| Crystal | Symmetry | System | Theory | Remark | Result |
|---|---|---|---|---|---|
| ordered In0.25Ga0.25Al0.5P | P-4m2 | neutral missing In atom, 32-atom cell, from the pure elements | SevenNet-l3i5 (machine-learned potential) | - | formation energy 3.47 eV |
| YSc2Al | P4mm | (110) surface, 9.4 Å film | HSEsol | doubtful: it includes the strain energy of another functional's geometry | surface energy 1.14 J/m2 |
| lead(IV) sulfide (PbS2) | - | thin film exposing the (010) face, about 10 Å thick, with Mn for the outermost Pb | rMS-RPBEl | - | magnetic moment 1.10 μB/atom |
| TiMoSi3C5 | P3m1 | - | BEEF-vdW | - | density of states within about 0.4 eV of the Fermi level 0.342 states/eV per atom |